Calculated properties

Task: estimate the GGA-PBEsol result for LiAlO₂ (P4₁2₁2, no. 92).
Answer: electron effective mass 0.47 m0

Task: estimate the r2SCAN meta-GGA result for SrAl2HfO6 (R32).
Answer: mean atomic volume 10.2 Å3/atom